{"formula": "a bilayer of α-In2Se3-type In2S3 (fourfold side down) on α-In2Se3-type In2S3 (fourfold side up) sliding from AcBbA BcCaB to AcBbA CaAbC stacking", "case": "sites lettered from the bottom, anions in capitals", "xc": "r²SCAN+rVV10", "remark": "not checked against measurements; a layer's own planes slip at some shifts, so it may keep its form only by symmetry; a change to the β form may be easier than sliding", "barrier to relative in-plane translation of the layers [meV per unit cell]": 20.21, "barrier height per unit area along the sliding path [meV/Å²]": 1.560}
{"formula": "parallel-aligned BN homobilayer undergoing in-plane interlayer translation from Ab Bc to Ab Ca registry", "case": "under a vertical pressure of 0.5 GPa, sites lettered from the bottom, anions in capitals", "xc": "optB86b-vdW", "remark": "not checked against measurements; sensitive to the choice of valence shells", "barrier to relative in-plane translation of the layers [meV per unit cell]": 5.07, "barrier height per unit area along the sliding path [meV/Å²]": 0.928, "maximum interlayer shear stress [MPa]": 319}
{"formula": "a parallel bilayer of WS2 sliding from AbA BcB to AbA CaC stacking", "case": "under a vertical pressure of 0.5 GPa, sites lettered from the bottom, anions in capitals", "xc": "optB86b-vdW", "remark": "not checked against measurements; sensitive to the choice of valence shells", "barrier to relative in-plane translation of the layers [meV per unit cell]": 17.53, "barrier height per unit area along the sliding path [meV/Å²]": 2.016, "maximum interlayer shear stress [MPa]": 557}
{"formula": "a bilayer of α-In2Se3 (fourfold side down) on α-In2Se3 (fourfold side up) sliding from AcBbA BcCaB to AcBbA CaAbC stacking", "case": "under a vertical pressure of 0.5 GPa, sites lettered from the bottom, anions in capitals", "xc": "r²SCAN+rVV10", "remark": "not checked against measurements; a layer's own planes slip at some shifts, so it may keep its form only by symmetry; a change to the β form may be easier than sliding", "barrier to relative in-plane translation of the layers [meV per unit cell]": 25.90, "barrier height per unit area along the sliding path [meV/Å²]": 1.844}
{"formula": "an antiparallel bilayer of CdI2-type ZnCl2 on H-MoTe2 sliding from AbA BaC to AbA CbA stacking", "case": "sites lettered from the bottom, anions in capitals, strained to a common lattice", "xc": "r²SCAN+rVV10", "remark": "not checked against measurements", "E_barrier for sliding from AbA BaC [meV per unit cell]": 14.35, "areal energy barrier for lateral sliding out of the AbA BaC stacking order [meV/Å²]": 1.328, "sliding barrier (out of AbA CbA stacking) [meV per unit cell]": 6.46}
{"formula": "antiparallel-stacked HfS₂ bilayer (interlayer sliding, AbC AcB → AbC BaC)", "case": "under a vertical pressure of 2 GPa, sites lettered from the bottom, anions in capitals", "xc": "rev-vdW-DF2", "remark": "not checked against measurements; sensitive to the choice of valence shells", "barrier to relative in-plane translation of the layers [meV per unit cell]": 22.57, "barrier height per unit area along the sliding path [meV/Å²]": 1.992, "maximum interlayer shear stress [MPa]": 478}
{"formula": "a bilayer of α-In2Se3-type Ga2Se3 (fourfold side down) sliding from AbBcA BcCaB to AbBcA CaAbC stacking", "case": "sites lettered from the bottom, anions in capitals", "xc": "r²SCAN+rVV10", "remark": "not checked against measurements; rough, as the fitted sliding curve is poor; a change to the β form may be easier than sliding", "sliding barrier (out of AbBcA BcCaB stacking) [meV per unit cell]": 17.50, "sliding barrier per area (out of AbBcA BcCaB stacking) [meV/Å²]": 1.417, "sliding barrier (out of AbBcA CaAbC stacking) [meV per unit cell]": 14.00}
{"formula": "antiparallel bilayer of CdBr2 on InSe sliding from AbbA BaC to AbbA CbA stacking", "case": "sites lettered from the bottom, anions in capitals, strained to a common lattice", "xc": "r²SCAN+rVV10", "remark": "not checked against measurements", "sliding barrier (out of AbbA BaC stacking) [meV per unit cell]": 16.19, "sliding barrier per area (out of AbbA BaC stacking) [meV/Å²]": 1.174, "sliding barrier (out of AbbA CbA stacking) [meV per unit cell]": 14.85, "peak interlayer shear stress (out of AbbA BaC stacking) [MPa]": 250}
{"formula": "a parallel bilayer of HfSe2 sliding from AbC AbC to AbC BcA stacking", "case": "sites lettered from the bottom, anions in capitals", "xc": "DFT-LDA", "remark": "not checked against measurements; rough, as the gap is nearly or fully closed", "sliding barrier (out of AbC AbC stacking) [meV per unit cell]": 47.56, "sliding barrier per area (out of AbC AbC stacking) [meV/Å²]": 4.068, "sliding barrier (out of AbC BcA stacking) [meV per unit cell]": 0.96, "peak interlayer shear stress (out of AbC AbC stacking) [MPa]": 685}
{"formula": "parallel-oriented MoS₂ bilayer during a lateral shift of its top layer from AbA BcB to AbA CaC stacking", "case": "under a vertical pressure of 8 GPa, sites lettered from the bottom, anions in capitals", "xc": "rev-vdW-DF2", "remark": "not checked against measurements; sensitive to the choice of valence shells", "barrier to relative in-plane translation of the layers [meV per unit cell]": 60.77, "barrier height per unit area along the sliding path [meV/Å²]": 7.014, "maximum interlayer shear stress [MPa]": 1918}
{"formula": "antiparallel bilayer of PtS2 on H-MoTe2 sliding from AbA BaC to AbA CbA stacking", "case": "sites lettered from the bottom, anions in capitals, strained to a common lattice", "xc": "r²SCAN+rVV10", "remark": "not checked against measurements", "E_barrier for sliding from AbA BaC [meV per unit cell]": 25.27, "areal energy barrier for lateral sliding out of the AbA BaC stacking order [meV/Å²]": 2.339, "sliding barrier (out of AbA CbA stacking) [meV per unit cell]": 12.05, "peak shear stress τ_peak for interlayer slip from AbA BaC stacking [MPa]": 498}
{"formula": "a bilayer of α-In2Se3-type Ga2S3 (fourfold side down) sliding from AbBcA BaAcB to AbBcA CbBaC stacking", "case": "sites lettered from the bottom, anions in capitals", "xc": "DFT-LDA", "remark": "not checked against measurements; a change to the β form may be easier than sliding", "sliding barrier (out of AbBcA BaAcB stacking) [meV per unit cell]": 16.09, "sliding barrier per area (out of AbBcA BaAcB stacking) [meV/Å²]": 1.471, "sliding barrier (out of AbBcA CbBaC stacking) [meV per unit cell]": 12.93}